DFT results

a film of SnO₂(100) [P4₂/mnm] on KHoS₂(10-11) [R-3m] was studied in r2SCAN+rVV10, where its work of separation equals 0.692 J/m², its smallest cross-interface atomic separation equals 2.31 Å and its interface dipole Δ equals 1.87 eV.